Computed values

PBE0-D3(BJ) run on gas-phase reaction Ti(CH2SiMe3)(NMe2)3 → Ti(NMe2)3 + CH2SiMe3 finished: interatomic distance from titanium to the carbon atom of the leaving ligand in the reactant = 2.110 Å, total bond order to the leaving ligand (Wiberg-Mayer analysis) = 0.74, relaxed force constant of the breaking bond = 167 N/m, atoms-in-molecules (AIM) charge on the leaving ligand in the reactant = -0.56 e, electronic dissociation energy to unrelaxed fragments = 350 kJ mol⁻¹